Ruthenium on the hafnium site in baddeleyite-type HfO2 (minimum-energy configuration at every charge state) was studied in r2SCAN (remark: the supercell may bias an open shell's anisotropy; not checked against measurements), where its dE_f/dε for biaxial strain in the (001) plane, tension positive, q = 0 equals 92 meV/% and its dE_f/dε (uniaxial stress ∥ [100], tensile ε > 0, q = 0) equals 8 meV/%. Within harmonic transition-state theory on RPBE//rev-vdW-DF2, O2(ads) → 2 O(ads) on acac-covered Ru(0001) (2.5 ligands nm⁻²) (1.59 nm² cell, acac: acetylacetonate) (remark: an adsorbed state may be short-lived; the barrier may be far too high, as the top wasn't joined to the reactant; no saddle, as the path falls straight to the products) is found to have a log10 of the forward rate constant in s⁻¹ at 200 °C of 13.0, a log10 of the forward rate constant in s⁻¹ at 300 °C of 13.1 and a log10 of the forward rate constant in s⁻¹ at 400 °C of 13.1.